r2SCAN run on C₆H₇NTe₃ (space group P2₁/m, No. 11) (remark: doubtful: it includes the strain energy of another functional's geometry) finished: formation energy = 0.17 eV per atom